DFT results

At the transition-state theory on optB88-vdW//r2SCAN+rVV10 (no better than guessing on published processes) level, the initial uptake of hydridodimethylaluminium with no inhibitor on bare TiN(100) versus amorphous Si3N4 with 4.3 NH2 and 4.3 NH per nm² (precursor at 10 Pa) (remark: r2SCAN+rVV10 missed its lab check on sticking probabilities; first steps on ideal surfaces, not a film's selectivity; one patch of a glass that a learned potential made; the slab has a lower form; this approach missed its lab check on selectivity; uptake on Si3N4 may be too high; uptake on TiN(100) may be too high) shows a log₁₀(r(TiN(100))/r(Si₃N₄)), T = 150 °C of 0.0 and a log₁₀(r(TiN(100))/r(Si₃N₄)), T = 250 °C of 0.0.
At the rev-vdW-DF2 level, an ordered monolayer of the thiol C12H26S (R-SH → RS* + H*, R = dodecyl, H* on a surface anion) on bare rutile TiO2(110) (5.23 molecules per nm², 2 per cell) (remark: not checked against measurements; sensitive to the slab's thickness; not every molecule is bonded to the surface; protons moved, so the layer isn't quite the equation's product) shows an energy of reaction per attached molecule starting from the unfunctionalised substrate and the gas (negative if downhill) of -1.55 eV and a monolayer formation energy per unit area from the uncoated surface and the gas (negative if favourable) of -8.1 eV/nm².
According to PBE0-D3(BJ)/SMD//B3LYP-D4, the aqueous cleavage of the B-O bond of [B(OH)F2-OSiH3]⁻ (a cluster model of borosilicate glass) by HF (3 extra explicit H2O, [etchant] = 1 M, dissociative mechanism) (remark: this method missed its lab check; the change with temperature is unreliable; rough, as its top isn't a saddle) has a log10 of the Eyring rate constant per bond (s⁻¹) at 80 °C and 1 M etchant of 1.1.
At the r²SCAN level, a Ga atom (bonded to 4 O; 2.97 Å from the defect) at an O vacancy holding one H (charge +1; as H on metal; the missing O was bonded to 2 Ga and 2 Zn; nearest metals Zn at 1.8 Å, Zn at 2.0 Å, Ga at 2.5 Å, Zn at 3.0 Å and Ga at 3.0 Å) in amorphous Ga-Zn oxide (Ga:Zn = 1:1) (remark: not checked against measurements; a learned potential made the glass; without the cell's charged background, about 0.2 eV higher per unit of positive charge; with the core hole its sign may differ) shows a Ga 1s binding energy shift without final-state effects, relative to the Ga average in the defect-free film of 0.12 eV and a Ga 1s binding energy shift in the initial-state approximation, relative to the same atom without the defect of 0.32 eV.